Computed values

formula & symmetry & functional & remark & average volume per atom [Å³ per atom] \\
\hline
Mn2FeSi & F-43m & OFR2 & not the ground state; doubtful & 10.6 \\